Simulation summary

LaYPd5Ga2 in P4/mmm, Cd substituting for Ga, 1 in 8 | r²SCAN | lattice constant a: 4.271 Å | c: 9.238 Å | avg. dopant–NN distance (5 neighbors): 2.612 Å | change in average atomic volume: 1.124 %
CaAl2Si2-type As2BaMg2(11-20), slab thickness = 6.7 Å | r²SCAN | surface energy γ: 0.78 J m⁻²